| formula | symmetry | system | functional | onsite force constant Φ$_{ii}$ of the aluminum atom along any direction [eV/Å²] |
|---|---|---|---|---|
| zinc-blende gallium antimonide | F$\bar{4}$3m, No. 216 | point defect Al$_{\mathrm{i}}$, charge +1 | r2SCAN | 3.7 |